Calculated properties

DFT-LDA gives Cd2Zn2S3Te (R3m) a G_VRH of 19.15 GPa, a Young's modulus (Voigt–Reuss–Hill average) of 52.23 GPa, a c11 of 92.65 GPa, a c12 of 47.27 GPa, a c13 of 43.78 GPa and a c33 of 122.0 GPa.

MACE-MPA-0 (machine-learned potential) predicts that LaHgHfBi3 (P2_1/m) has a G_VRH of 10.35 GPa, a Young's modulus (Voigt–Reuss–Hill average) of 29.08 GPa, a Poisson's ratio (Hill) of 0.405, a vL (polycrystal) of 2.460 km s⁻¹, a polycrystalline transverse sound velocity of 0.985 km s⁻¹ and a θD from the mean sound velocity of 107.3 K.

MACE-MPA-0 (machine-learned potential) gives MgMn3Se3Te (P3m1) (remark: not the ground state) a G_VRH of 14.00 GPa, a Young's modulus (Voigt–Reuss–Hill average) of 37.86 GPa, a c11 of 63.99 GPa, a c12 of 35.37 GPa, a c13 of 30.51 GPa and a c33 of 62.76 GPa.

SevenNet-0 (machine-learned potential) gives Ca2AgCd (Fm-3m) a G_VRH of 13.65 GPa, a Young's modulus (Voigt–Reuss–Hill average) of 36.08 GPa, a c11 of 49.64 GPa, a c12 of 25.75 GPa, a c44 of 14.92 GPa and a Poisson's ratio (Hill) of 0.322.

MACE-MPA-0 (machine-learned potential) gives Sc2MgO4 (R3m) a G_VRH of 53.21 GPa, a Young's modulus (Voigt–Reuss–Hill average) of 140.8 GPa, a c11 of 222.3 GPa, a c12 of 137.9 GPa, a c13 of 76.36 GPa and a c33 of 188.2 GPa.

rVV10 predicts that Lu2In2Se5S (Cm) has a G_VRH of 16.58 GPa, a Young's modulus (Voigt–Reuss–Hill average) of 43.27 GPa, a Poisson's ratio (Hill) of 0.305 and a hole effective mass mh* harmonically averaged over directions of 0.308 m₀.

PET-MAD-S 1.6 (machine-learned potential) predicts that Ca2Y4Pt5Au (I4/mmm) has a G_VRH of 34.03 GPa, a Young's modulus (Voigt–Reuss–Hill average) of 88.37 GPa, a highest Γ-point phonon frequency of the simulation cell of 205.3 cm^-1, a ΔH_mix relative to CaY2Au3 (P4/mmm) and CaY2Pt3 (P4/mmm) of 4.967 meV atom⁻¹, a Poisson's ratio (Hill) of 0.298 and a vL (polycrystal) of 3.393 km s⁻¹.

PET-OMat-S (machine-learned potential) predicts that Ga3Al2BP6 (P3m1) has a G_VRH of 50.91 GPa, a Young's modulus (Voigt–Reuss–Hill average) of 127.3 GPa, a c11 of 153.8 GPa, a c12 of 51.43 GPa, a c13 of 41.89 GPa and a c33 of 187.9 GPa.